First-principles data

With r²SCAN, we obtain for a (111)-oriented surface of Fe$_3$Si [Fm$\bar{3}$m, No. 225] (a half-occupied layer of Fe termination above Fe and Si) a local moment on the iron atoms nearest the surface of 2.85 μB.